Calculated properties

| Compound | Symmetry | Theory | ΔH_mix relative to CsCl3 (R-3m) and CsI3 (R-3m) [meV atom⁻¹] |
|---|---|---|---|
| ordered CsI2.5Cl0.5 | R-3m | r2SCAN0 | 68.20 |
| CsI2Cl | R-3m | RPA@r2SCAN | 131.9 |